First-principles data

Task: estimate the r2SCAN result for an O atom (bonded to 1 In and 2 Ga; 3.32 Å from the defect) at an O vacancy (charge 0; the missing O was bonded to 3 In and 1 Ga; nearest metals In at 1.4 Å, Ga at 2.1 Å, In at 2.3 Å, In at 2.6 Å and Zn at 3.3 Å) in amorphous InGaZnO_x (In/Ga/Zn molar ratio 3/2/1) (remark: such values missed their lab check; a learned potential made the glass; it may ionize in a larger cell).
Answer: ¹⁷O quadrupolar coupling constant C_Q 6.03 MHz and EFG asymmetry parameter η 0.77

Q: What does HSE06-D3(BJ)//r²SCAN+rVV10 give for the reaction Ru(tmm)(CO)3 → Ru(tmm)(CO)2* + CO (Ru(tmm)(CO)3 = tricarbonyl(trimethylenemethane)ruthenium) at a full inhibitor layer of acetic acid (bound by AcOH + OH* → C2H3O2* + H2O; 5.4 per nm²), less one molecule per cell, on amorphous Al<sub>2</sub>O<sub>3</sub> with 7.2 OH/nm² (1.11 nm² periodic slab model) (remark: not checked against measurements; from a constrained structure, not a true saddle; one patch of a glass that a learned potential made; the reference layer relaxed to a lower form; the slab has a lower form)?
A: The transition-state energy relative to the separated reactants is 2.80 eV, the activation energy from the adsorbed state is 3.41 eV and the change in transition-state energy due to the inhibitor (inhibited − uninhibited, most favorable site on each) is 2.05 eV.

Task: estimate the r²SCAN+rVV10 result for a 5-atom Rh cluster on TiN(111), with a full layer of O in the places of the next N (lowest form found, unreacted with the surface) (remark: this method missed its lab check; rests on an intact structure that is metastable against reacting with the surface; an idealized termination).
Answer: cluster binding energy per atom vs. separated adatoms on the surface (positive = bound) 1.05 eV, ΔE for detaching one adatom to infinite separation on the surface 1.99 eV, E/atom above the bulk metal 2.41 eV, cohesive energy per atom of the adsorbed cluster, including its bonding to the surface, vs. free atoms (positive = bound) 3.38 eV and reaction energy for dissociation into adsorbed fragments of 3 and 2 atoms 3.22 eV

Q: What does r2SCAN give for MoSi<sub>2</sub> (C11b), (112)[1-10] symmetric tilt grain boundary?
A: The r<sub>max</sub> of interstitial sites (site centre to nearest nucleus) is 2.30 angstrom.

Q: What does HSE06 on r²SCAN geometries give for an In atom (neighbours O at 2.14, 2.14, 2.14, 2.22, 2.24 and 2.32 Å; nearest metal Zn at 3.17 Å; 4.65 Å from the defect) at an O vacancy (charge +1; the missing O was bonded to 1 In, 1 Ga and 1 Zn; nearest metals Ga at 1.7 Å, Zn at 2.0 Å, In at 2.1 Å, In at 3.2 Å and Zn at 3.5 Å) in amorphous In-Ga-Zn oxide (In:Ga:Zn = 2:3:1) (remark: not checked against measurements; a learned potential made the glass; this method's Ga and In couplings were 30 to 70% too small in two measured radicals; the isotropic part lacks core polarization; this form is never the stable one in HSE06)?
A: The ¹¹⁵In isotropic hyperfine coupling constant is 52.7 MHz, the principal value of A(¹¹⁵In) with the smallest magnitude is 51.5 MHz, the intermediate-magnitude principal value of the ¹¹⁵In hyperfine tensor is 51.6 MHz and the principal hyperfine parameter A<sub>ii</sub> of ¹¹⁵In (largest in magnitude) is 55.0 MHz.

Q: What does RPBE at r²SCAN's lattice give for Hf on the Si site next to B on the Si site (Hf<sub>Si</sub>–B<sub>Si</sub>) in beta-Si<sub>3</sub>N<sub>4</sub> (space group P6<sub>3</sub>/m, hexagonal) (charge 0, C1 but nearly Cs symmetry, local vibrational mode: the 3rd highest of 3, mostly of atoms other than the defect's B, in a phonon gap) (remark: its lab check passed, but had no case like this; may lie within the host's longitudinal optical band)?
A: The harmonic frequency is 757 1/cm.

Q: What does r²SCAN+rVV10 give for a single Mo atom on free-standing 1H-MoS<sub>2</sub> monolayer with a double O_S substitution at one S column (remark: not checked against measurements; assumes that the spin changes freely)?
A: The ΔE‡ for passage through the sheet from the most stable site is 3.75 eV.

Task: estimate the ωB97M-V//ωB97X-D3(BJ) result for gaseous CoCl(OH) (name: chloro(hydroxo)cobalt).
Answer: Co-centred 3d character of the orbital holding the additional electron in the structurally relaxed anion 94 % and √⟨r²⟩ of the excess-electron orbital at the anion's equilibrium structure 0.9 angstrom

Task: estimate the a collision-limit estimate on PBE0-D3(BJ) result for the gas-phase reaction BHEt2 → BEt2 + H (remark: not checked against measurements).
Answer: upper bound on log10(k∞/s⁻¹) at 200 °C -28.9, upper bound on log10(k∞/s⁻¹) at 300 °C -20.9 and upper bound on log10(k∞/s⁻¹) at 400 °C -15.3

Task: estimate the r²SCAN+rVV10 result for a surface Ru atom (bonded to H and 9 Ru, and to C of the adsorbate; level with the adsorbate-free surface's top heavy atom) beside intact adsorbed MeCHO on pristine Ru(0001) (adsorbate coverage of 0.99 per nm²) (remark: at best metastable, as a reacted form is lower).
Answer: ruthenium–hydrogen bond length 1.81 angstrom, length of the shortest ruthenium–ruthenium bond 2.60 angstrom, length of the longest ruthenium–ruthenium bond 2.74 angstrom and Ru–C bond length to the adsorbate 2.23 angstrom

Task: estimate the scalar-relativistic MP2 result for a neutral In atom interacting with a neutral Sb atom in vacuum (lowest electronic state found, relative to the separated-atom limit) (remark: not checked against measurements; less sure, as one determinant describes the pair poorly).
Answer: E<sub>int</sub> at R = 0.9 Å 455.7 eV

Task: estimate the transition-state theory on rev-vdW-DF2//r²SCAN+rVV10 result for the reaction O-[C4H12NSi]* + HfI4 → O-HfI3* + [C4H12NSi]I at a full inhibitor layer of bis(dimethylamino)dimethylsilane (bound by SiMe2(NMe2)2 + H* → SiC4H12N* + C2H7N; 2.1 per nm²) on amorphous SiO<sub>2</sub> with 4.1 OH/nm² (lateral cell area 1.45 nm², under 10 Pa of gas) (remark: not checked against measurements; one patch of a glass that a learned potential made; the slab has a lower form; with estimated vibrations).
Answer: lg(r<sub>net</sub> / s⁻¹) per site, competing pathways excluded, T = 150 °C -16.4, lg(r<sub>net</sub> / s⁻¹) per site, competing pathways excluded, T = 250 °C -13.6 and lg(r<sub>net</sub> / s⁻¹) per site, competing pathways excluded, T = 350 °C -11.7